Simulation summary

According to r2SCAN with HSE06 band edges, interstitial Ni in rhombohedral LaAlO3 [R-3c] (remark: a lower state may be missing; less sure for a partly filled d or f shell; r2SCAN misplaces the host's 4f levels; the host's gap may be too narrow) has a charge-state transition level (+1/+2) referenced to the VBM of 2.56 eV, a charge-state transition level (+1/+2) under the CBM of 2.76 eV, a charge-state transition level (0/+1) referenced to the VBM of 4.52 eV and a charge-state transition level (0/+1) under the CBM of 0.80 eV. At the DD-RSH-CAM level, a sodium-for-silicon substitution in tetragonal HfSiO4 [#141] (remark: a charge may not be stable) shows a charge-state transition level (+2/+3) referenced to the VBM of 2.09 eV, a charge-state transition level (+2/+3) under the CBM of 6.80 eV, a charge-state transition level (+1/+2) referenced to the VBM of 2.31 eV and a charge-state transition level (+1/+2) under the CBM of 6.58 eV. At the r2SCAN with HSE06 band edges + a polaron self-interaction correction level, Te on S's site in zinc-blende CdS [F-43m] (remark: may be too deep) shows a charge-state transition level (0/+1) referenced to the VBM of 0.19 eV and a charge-state transition level (0/+1) under the CBM of 1.92 eV. According to hybrid DFT (HSE06), Pt on Al's site in wurtzite AlN [P63mc] (net spin 2 μB at charge +1 and 3 μB at charge 0) has a charge-state transition level (0/+1) referenced to the VBM of 1.63 eV and a charge-state transition level (0/+1) under the CBM of 3.97 eV.